First-principles data

Mg₄Rh₂PtAu [R3̄m, rhombohedral], +1% biaxial (0001) strain at constant perpendicular cell length / r²SCAN / mean distance to the nearest neighbour 2.683 Å / shortest distance from Rh to its first shell of neighbours 2.682 Å / longest distance from Rh to its first shell of neighbours 2.754 Å
ordered In₀.₂₅Ga₀.₇₅Te₀.₅Se₀.₅ [Cm, monoclinic], -3% [010] uniaxial strain, lateral dimensions fixed / HSE06+D3 / mean distance to the nearest neighbour 2.532 Å / shortest distance from Ga to its first shell of neighbours 2.477 Å / longest distance from Ga to its first shell of neighbours 2.615 Å